Simulation summary

rSCAN predicts that the Zr-Ir-Cu-In compound ZrIrCuIn (F-43m) has a V/N of 17 Å^3/atom.

HSE predicts that RbAuH2I4 (I222) (on the lattice of RbAgH2I4) (remark: without LO-TO splitting) has a highest Γ-point phonon frequency of 660 cm⁻¹.